Calculated properties

According to DFT (r2SCAN), an O vacancy with added H near the GeO$_{2}$/Ge(001) interface (0.4 Å deep in a-GeO$_{2}$, measured from interface 1) (remark: one site in one model; the passivant doesn't stay bonded at the defect; not checked against measurements) has a binding energy (positive if bound) relative to a free H atom (charge +2 before and after) of 1.90 eV, a binding energy (positive if bound) relative to a free H atom (charge 0 before and after) of 2.27 eV, a binding energy (positive if bound) relative to a free H atom (charge -1 before and after) of 2.95 eV, a binding energy (positive if bound) relative to a free H atom (Fermi level at mid-gap of Ge) of 2.45 eV and a binding energy (positive if bound) relative to a free H atom (Fermi level at the CBM of Ge) of 2.58 eV.

At the rev-vdW-DF2 on r²SCAN+rVV10 geometries level, one Hf atom on substrate-free monolayer 1H-MoSe$_{2}$ with an isolated O_Se point defect in the top Se sublayer (remark: not checked against measurements; the highest hop lies on one face, not in the crossing; leaving the opening costs more; at its deepest site the atom has taken the place of one Mo, which it pushed off; a lower state that displaces an atom of the sheet isn't counted) shows a barrier to pass through the sheet from its deepest site of 1.93 eV.

According to r²SCAN+rVV10, the band of the skeletal bend at S bonded to C and three O (mixed with the bend of OH bonded to two Hf; the higher in wavenumber of 2 such; 4 modes per cell) at the reacting site after the step OH* + MeSO3H → O3SMe* + H2O on OH-covered monoclinic HfO$_{2}$($\bar{1}$11) (2.3 terminal OH nm⁻², 2.3 bridging OH nm⁻²) (A$_{cell}$ = 1.3 nm²) (remark: such values missed their lab check in r2SCAN+rVV10; the product may have lower forms) has a harmonic wavenumber of the band's lowest mode of 505 cm-1, a harmonic wavenumber of the band's highest mode of 570 cm-1, a harmonic wavenumber (as seen by a field normal to the surface) of 568 cm-1 and a harmonic wavenumber (as seen by a field parallel to the surface) of 517 cm-1.

At the hybrid DFT (HSE06) level, Al on Zr's site next to Ga on Zr's site in monoclinic ZrO2 [P21/c] (charge -1, spin 1/2, about C1 symmetry, nucleus: Zr with 7 O at 2.05 to 2.35 Å, 4.89 Å from the atom with the most spin) (remark: this charge is never the stable one; the isotropic part lacks core polarization) shows an axial ⁹¹Zr hyperfine coupling b (A∥ = a + 2b) of -0.40 MHz.

At the HSE06 on r²SCAN geometries level, an O atom (bonded to 4 In; 2.30 Å from the defect) at an O vacancy (charge +2; the missing O was bonded to 3 In; nearest metals In at 2.3 Å, In at 2.5 Å, In at 3.0 Å, In at 3.6 Å and In at 3.7 Å) in In-Zn-O in the amorphous phase (In:Zn at. ratio 5:1) (remark: such values missed their lab check; a learned potential made the glass; includes a lasting rearrangement of the glass) shows a quadrupole coupling C_Q of ¹⁷O of 4.20 MHz.

According to hybrid DFT (HSE06), Ir$_{\mathrm{Ga}}$ in GaSb-I (atoms exchanged with reservoirs of the pure elements) (remark: an unsure finite-size correction; a hybrid suits this metal reservoir poorly; not checked against measurements) has a formation energy with Fermi level in mid gap of 1.73 eV, a most stable charge with Fermi level in mid gap of 0.00 e, a formation energy with Fermi level at valence band top (charge +1) of 1.65 eV, a formation energy with Fermi level at valence band top (charge 0) of 1.73 eV and a formation energy with Fermi level at valence band top (charge -1) of 2.30 eV.

According to DFT (r2SCAN), the (V$_{\mathrm{O}}$ + N$_{\mathrm{O}}$) complex in rhombohedral LaAlO$_{3}$ (charge +3, C1 symmetry, further mode above the host's phonon bands: the 3rd highest of 3, largest on an O with 2 Al and 3 La as neighbours) has a harmonic wavenumber of 832 cm-1.

According to DFT (r2SCAN), a Zn atom (neighbours O at 1.88, 2.08 and 2.11 Å; H at 1.63 Å; nearest metal Ga at 2.66 Å; 1.35 Å from the defect) at an O vacancy holding one H (charge -1; as H on metal; the missing O was bonded to 2 Ga and 2 Zn; nearest metals Zn at 1.3 Å, Ga at 1.9 Å, Ga at 2.4 Å, Zn at 2.5 Å and Zn at 2.9 Å) in amorphous In-Ga-Zn oxide (In:Ga:Zn = 1:1:4) (remark: not checked against measurements; a learned potential made the glass; metals trap two of the electrons, and in HSE06 such forms are almost never as stable as charge +1; without the cell's charged background, about 0.2 eV higher per unit of positive charge; with the core hole its sign may differ) has an initial-state Zn 1s binding-energy shift (relative to its element's mean in the defect-free film) of 0.93 eV and an initial-state Zn 1s binding-energy shift (relative to the same atom without the defect) of 0.82 eV.

According to HSE06 on r²SCAN geometries, an O atom (bonded to 1 In and 2 Zn; 2.97 Å from the defect) at an O vacancy (charge 0; the missing O was bonded to 2 In and 1 Ga; nearest metals In at 1.3 Å, In at 1.9 Å, Ga at 2.6 Å, Zn at 3.1 Å and In at 3.9 Å) in In-Ga-Zn oxide (amorphous, 4:1:1 metal atomic ratio) (remark: such values missed their lab check; a learned potential made the glass) has a quadrupole coupling C_Q of ¹⁷O of 5.00 MHz.

According to TASK on r²SCAN geometries, Zn2SnO4 (P4122) with Hf on 6.25% of the Zn sites (1.5×10²¹ cm⁻³) (periodic array of neutral dopants, site beside 6 O, at the undoped r2SCAN lattice, site symmetry 2, no spin-orbit coupling) (remark: not checked against measurements; another form is close in energy, and other methods may prefer it) has a shift on doping of the lowest level into which the valence band edge splits of -0.453 eV, a spectral weight of the lowest level into which the valence band edge splits of 11 %, a shift on doping of the second-lowest level into which the valence band edge splits of -0.118 eV, a spectral weight of the second-lowest level into which the valence band edge splits of 45 %, a shift on doping of the third-lowest level into which the valence band edge splits of 0.038 eV and a spectral weight of the third-lowest level into which the valence band edge splits of 28 %.

According to r²SCAN on r²SCAN+rVV10 geometries, an N atom (bonded to 2 C and Hf, and to Ta of the surface; N-C 1.47 to 1.49 Å, N-Hf 2.28 Å, N-surface Ta 2.32 Å; one of 2 alike) of intact adsorbed Hf(NEtMe)4 on distorted, bare (100) slab of cubic TaN (at a coverage of 0.65/nm²) (remark: the thin slab distorts; the surface is metastable, as it has a lower form; the hole is probably overscreened in this small cell) has a Bader charge of N (with the core hole, counting its charge) of -1.20 e and an adsorbate's gain of Bader electrons with the core hole (which overstates the charge transfer) of 0.56.

According to HISS, a near-interfacial V_Si center in an Al$_{2}$O$_{3}$-on-Si(001) stack (3.0 Å into the Si from interface 2, the lower (001) face of Si against Al2O3, at a site bonded to 4 Si) (remark: one site in one model; a broken-symmetry spin state; the same calculation in HSE06 missed its lab check) has a transition level above valence band of Si (0/-1) of 0.99 eV.

According to DFT (r2SCAN), interstitial oxygen in amorphous indium gallium oxide (In:Ga = 1:2) (relative to (1/2)O$_{2}$ with E$_{F}$ at the CB minimum, site whose relaxed q = 0 state is a peroxy group, bonds in Å: first O to Ga 1.95 and In 2.18, second O to In 2.14 and 2.15) (remark: a learned potential made the glass; not checked against measurements, and a related check on crystals missed; one site in one model; includes a lasting rearrangement of the glass) has a formation energy (charge -2) of -1.32 eV.

At the rev-vdW-DF2 level, the Hf(NH)Br$_{4}$* fragmentation step giving HfBr$_{4}$* + NH* on a HfN(100) slab with an Hf/N mixed termination (remark: this method missed its lab check; the saddle has no imaginary mode on a rigid slab; the barrier may be too low, as DFT didn't follow the whole path) shows an activation barrier from the adsorbed reactant of 1.99 eV.

According to RPBE//rev-vdW-DF2, the reaction Zr(CH3NCH2)(N(CH3)2)2(Cp)* → Zr(N(CH3)2)2(Cp)* + CH3NCH2* on Al-terminated D023-ZrAl3(110) has an activation barrier from the adsorbed reactant of 0.88 eV.

According to r²SCAN on HSE06 geometries, the (Mg$_{\mathrm{Hf}}$ + F$_{\mathrm{O}}$) complex in ordered Hf$_{0.5}$Zr$_{0.5}$O$_{2}$ [No. 7] (polar orthorhombic phase, Hf and Zr in alternate (001) planes, charge 0, spin 1/2, on the O site with 1 Hf and 2 Zr at a mean 2.11 Å, about C1 symmetry, nucleus: Mg with 6 O at 2.09 to 2.34 Å and 1 F at 2.28 Å, part of the defect, 2.1 Å from the atom with the most spin) (remark: this charge is never the stable one) has a quadrupole coupling eQVzz/h of ²⁵Mg of 8.94 MHz and a net spin on the atom (in its Voronoi cell) of -0.005 electrons.

According to RPBE on rescaled r²SCAN geometries, Al on one Ru site paired with Cl displaced from the center of a second, vacant Ru site in hexagonal Ru [No. 194] (96-site supercell, pair separation 2.88 Å, lattice-site separation 2.71 Å, 1 common host neighbor, Cl coordinated by 3 Ru) (remark: the same calculation in r2SCAN missed its lab check on indium's pairs in Cu and Ag; may include binding to the vacancy beside Cl; the interaction reaches far, so further shells and periodic images may matter) has a binding energy (positive if they attract) of 0.141 eV.

According to RPBE//r²SCAN+rVV10, the reaction Zn-O-H* + Ti(OMe)4 → Zn-O-Ti(OMe)3* + MeOH (next cycle's ligand exchange; following O-H* + ZnMe2 → O-ZnMe* + CH4 and then O-ZnMe* + H2O → O-Zn(OH)* + CH4; the grafted Zn is bonded to one O and one OH of the surface) on low-cristobalite SiO$_{2}$(101) carrying 4.9 single (Q³) SiOH groups per 100 Å² (lateral cell size 1.63 nm²) (remark: r2SCAN+rVV10 missed its lab check on barriers) has an activation barrier (from the adsorbed state) of 0.70 eV, a transition-state energy (relative to the separated reactants) of 0.38 eV, a reverse barrier (from the adsorbed products) of 0.48 eV and an overall barrier (largest rise from any state to a later one, desorption included) of 0.70 eV.

At the PBEsol on HSE06 geometries level, the (Cl$_{\mathrm{C}}$ + B$_{\mathrm{C}}$) complex in 4H-SiC [No. 186] (4H polytype, charge -1, spin 1/2, on the hexagonal site of C and the quasi-cubic site of C, about C1 symmetry, nucleus: B with 4 Si at 1.86 to 1.93 Å, part of the defect, 5.34 Å from the atom with the most spin) shows an isotropic ¹¹B hyperfine coupling a of -0.04 MHz, an axial ¹¹B hyperfine coupling b (A∥ = a + 2b) of 0.24 MHz, a quadrupole coupling eQVzz/h of ¹¹B of -0.38 MHz and a net spin on the atom (in its Voronoi cell) of 0.002 electrons.

At the rev-vdW-DF2//r²SCAN+rVV10 level, the reaction O(surface) + 2 HBr(g) → 2 Br(surface) + H2O(g) on hexagonal La$_{2}$O$_{3}$(0001), initially bare, with 5.8 O per nm² each replaced by 2 Br (A = 1.20 nm² per surface cell) (remark: not checked against measurements; a rebuilt layer, which a real surface needn't reach) shows a mean reaction energy (from zero up to this coverage) of -2.69 eV and a mean reaction energy (from 3.3 per nm² up to this coverage) of -2.63 eV.

At the HSE06 (relaxed in HSE06) level, interstitial fluorine in amorphous indium gallium oxide (In:Ga = 3:1) (site-averaged) (remark: a learned potential made the glass; not checked against measurements; a lower hop is often missed; one hop doesn't show how mobile it is) shows a lowest single-hop barrier (charge -1, F moves to another place) of 0.94 eV.

At the ωB97M-V/SMD//B3LYP-D4 level, the first transition state in the aqueous cleavage of the Si-C bond of SiF3-CH3 (a cluster model of a low-k organosilicate) by water (1 further explicit water, in pure water, associative path; at this point: Si-O forms) (remark: a structure keeps a stray imaginary mode) shows a Si-C Wiberg bond order (bond to the leaving group) of 0.83, an intrinsic atomic orbital charge on the central Si of 1.97 e, an intrinsic atomic orbital charge on the leaving C of -0.94 e and a Si-O Wiberg bond order (forming bond) of 0.22.

According to r²SCAN+rVV10, a single Mg adatom at an A-type step on Mg(0001) (remark: this method missed its lab check on barriers; the saddle is unconfirmed) has a Ehrlich-Schwoebel barrier by a hop (descent saddle less terrace saddle) of 0.139 eV and a Ehrlich-Schwoebel barrier by exchange (descent saddle less terrace saddle) of -0.014 eV.

According to optB88-vdW//rev-vdW-DF2, the reaction CH3N(CH3)CH2C(CH3)O* → CH3N(CH3)CH2C(CH2)O* + H* on Ni/Si-terminated NiSi(010) (axes b < a < c) (remark: the same calculation in rev-vdW-DF2 missed its lab check) has an activation barrier from the adsorbed reactant of 1.35 eV and an energy of the transition state relative to the gas-phase reactant of -1.62 eV.

At the PBEsol on HSE06 geometries level, Au$_{\mathrm{Ge}}$ in rutile GeO$_{2}$ [No. 136] (charge 0, spin 1/2, about C2h symmetry, nucleus: O with 3 Ge at 1.88 to 1.90 Å, 4.34 Å from the atom with the most spin, mean of 2 alike) shows an isotropic ¹⁷O hyperfine coupling a of -10.1 MHz, an axial ¹⁷O hyperfine coupling b (A∥ = a + 2b) of -1.13 MHz, a quadrupole coupling eQVzz/h of ¹⁷O of 7.90 MHz and a net spin on the atom (in its Voronoi cell) of 0.007 electrons.

According to r²SCAN ΔSCF, Sn$_{\mathrm{Cd}}$ in zincblende CdTe (charge +2, atom: Te with 1 Sn at 2.81 Å and 3 Cd at 2.96 Å, 2.8 Å from the defect) (remark: such values missed their lab check, which had only other elements) has a core-level Te 3d binding-energy shift (relative to the perfect crystal) of 1.05 eV, an initial-state part of the Te 3d shift (relative to the perfect crystal) of 1.18 eV and a final-state (screening) part of the Te 3d shift (relative to the perfect crystal) of -0.13 eV.

According to RPBE on rescaled r²SCAN geometries, an unsupported nanowire of diameter 1.17 nm with its axis along [100], made of cubic Al1 Os1 [No. 221] (wire stoichiometry Al$_{12}$Os$_{12}$, 24 atoms in the 1D unit cell, temperature 300 K, axial current flow) (remark: not checked against measurements; functionals differ widely on its moments) has a ballistic conductance of 12.4 G₀, a ballistic conductance per cross-sectional area of 0.868 ×10¹⁵ S/m², a ratio to the bulk's ballistic conductance per area of 0.704, a ratio to the bulk's conductivity (at the same constant relaxation time) of 0.402 and a share of the ballistic conductance in the majority spin channel of 48 %.

At the RPBE//rev-vdW-DF2 level, the dissociation of adsorbed CO$_{2}$ into adsorbed CO and O on O-precovered Ir(211) (5.5 O atoms per nm²) (lateral cell area: 1.09 nm²) (remark: not checked against measurements) shows a reaction energy (each species adsorbed separately) of 0.00 eV.

At the r²SCAN-D4/SMD//B3LYP-D4 level, water-induced Ge–Ge bond scission in the Ge(OH)F$_{2}$-GeH$_{3}$ cluster model of germanium in aqueous solution (microsolvated by 3 additional waters, in pure water, direct adduct-free channel, not the lowest channel located) (remark: this method missed its lab check; ωB97M-V's barriers for Ge and SiGe are far above those from measured etch rates) shows a Gibbs energy barrier at 25 °C (largest rise from the reactants or any minimum reached first) of 161.1 kJ/mol.

According to ωB97X-D3(BJ), the transition state of the gas-phase oxidative addition WCp2 + PH3 → WH(PH2)Cp2 (triplet path) has a magnitude of the imaginary frequency of 787 cm-1, a total Hirshfeld charge on the first reactant's atoms of -0.09 e and a net spin population on the first reactant's atoms of 1.72.

According to HSE06 on r²SCAN geometries, a Zn atom (bonded to 4 O; 2.59 Å from the defect) at interstitial H (charge +1; as a hydroxyl; nearest metals Zn at 2.6 Å, In at 2.7 Å, In at 3.0 Å, In at 3.0 Å and In at 3.0 Å) in amorphous In-Ga-Zn oxide (In:Ga:Zn = 2:1:1) (remark: such values missed their lab check; a learned potential made the glass; includes a lasting rearrangement of the glass; the sign means little, as η is near 1) has a quadrupole coupling C_Q of ⁶⁷Zn of -17.2 MHz.

According to hybrid DFT (HSE06), the (Ca$_{\mathrm{Al}}$ + B$_{\mathrm{Al}}$) complex in wurtzite AlN [No. 186] (most stable geometry for each charge state) (remark: it may have changed its form; not checked against measurements) has a transition level above the valence band top at -2% biaxial strain in the (001) plane (0/-1) of 1.589 eV.